Calculations on a 2D slab of VTiSe2Te2 (+2% biaxial strain in its plane) with DFT-PBEsol (remark: doubtful) yield an E_vac − E_F of 4.83 eV.
With DFT (LDA), we obtain for ordered W0.25Mo0.75Se2 (space group P-6m2) (+1.5% shear strain between [0001] and [11-20]) a calculated direct band gap of 1.410 eV.
Calculations on TaNbGe (space group P3m1) with PET-OMAD-S (machine-learned potential) (remark: without LO-TO splitting) yield a highest phonon wavenumber at q = 0 (without LO–TO splitting) of 256 cm-1.
Calculations on Cu5W (space group R-3c) with DFT-PBE yield a density of states N(E) averaged over approximately E_F ± 0.4 eV of 0.705 states/eV per atom.
Calculations on CaCdMg2Se4 (space group Cm) with DFT-PBEsol yield a formation energy of -1.16 eV per atom.
With revPBE, we obtain for TiN a density of states N(E) averaged over approximately E_F ± 0.2 eV of 0.406 states/eV per atom and a Fermi-surface average of v_F of 7.284 10⁵ m/s.
With SevenNet-l3i5 (machine-learned potential), we obtain for ordered Mg0.75Cd0.25S (space group P-6m2) a mean atomic volume of 22.3 A^3/atom.
Calculations on Ti2NbZrO8 (space group C222) (+1.6% biaxial strain in the (010) plane) with DFT-PBE yield a unit-cell parameter a of 5.639 angstrom, a lattice constant b of 9.812 angstrom, a cell length c of 5.637 angstrom, a density of 4.343 g/cm^3, an average nearest-neighbour interatomic distance of 2.014 angstrom and a min. Zr–1NN distance of 2.089 angstrom.
Calculations on Ag2As2S3Te3 (space group Cm) with DFT-PBE yield a mean atomic volume of 30.7 A^3/atom.
Calculations on a 2D slab of Sb2SeTe2 (+2% uniaxial strain along a shortest lattice vector) with DFT-PBE yield a hole effective mass (harmonic mean over directions) of 0.527 mₑ, an energy relative to the unstrained structure of 2.267 meV per atom and a uniaxial stress (tension positive) of 1.181 N/m.
Calculations on ordered BaSi1.5Ge0.5 (space group P-1) with SevenNet-0 (machine-learned potential) yield a mean atomic volume of 27.1 A^3/atom.
Calculations on ordered Sn0.75Si0.25C (space group P-43m) (+1% biaxial strain in the (001) plane, other dimensions held) with RPBE yield a hole effective mass (harmonic mean over directions) of 0.503 mₑ, an energy relative to the unstrained structure of 3.059 meV per atom and an average in-plane stress (σ_xx + σ_yy)/2 (tensile > 0) of 3.119 GPa.
Calculations on ordered InTe0.5S0.5 (space group Fmmm) (+1% biaxial strain in the (010) plane) with SevenNet-l3i5 (machine-learned potential) yield an energy relative to the unstrained structure of 0.745 meV per atom and an average in-plane stress (σ_xx + σ_yy)/2 (tensile > 0) of 0.383 GPa.
With DFT-PBE, we obtain for NbSrO3 (space group Pnma) (+1.2% shear strain between [010] and [100]) an average nearest-neighbour interatomic distance of 2.165 angstrom, a min. Sr–1NN distance of 2.676 angstrom and a maximum first-shell bond length around strontium of 3.132 angstrom.
Calculations on ordered Sn0.5Si0.5O2 (space group Pmma) (at 4.5 GPa) with DFT-r2SCAN (remark: doubtful) yield a hole effective mass (harmonic mean over directions) of 1.573 mₑ.
With DFT-PBEsol, we obtain for ZnCdMg2O4 (space group P4mm) an effective mass of electrons of 0.24 mₑ.